First-principles data

| Crystal | Space group | Functional | Result |
|---|---|---|---|
| InTeCl | P21/c, monoclinic | HSE06 | computed monolayer energy gap 2.83 eV |
| zinc vanadium chloride (ZnVCl4) | P2/m, monoclinic | HSE06 | computed monolayer energy gap 4.04 eV |
| cadmium manganese bromide (CdMn2Br6) | P-31m, trigonal | HSE06 | computed monolayer energy gap 4.26 eV |
| ordered Ba0.5Ca0.5NiSi | P4mm, tetragonal | r2SCAN+rVV10 | computed monolayer energy gap 0.00 eV |
| ordered In0.5Ga0.5F2 | C2/c, monoclinic | HSE06 | computed monolayer energy gap 4.44 eV |
| Ba8Rh3S | R-3m | r2SCAN+rVV10 | computed monolayer energy gap 0.00 eV |
| Sb2TeSe2 | R-3m | r2SCAN+rVV10 | computed monolayer energy gap 1.05 eV; computed minimum vertical band gap of the free-standing layer 1.14 eV; computed energy gap of an isolated layer including spin–orbit effects 0.83 eV |
| TaPtS5 | Cmcm | r2SCAN+rVV10 | computed monolayer energy gap 0.00 eV |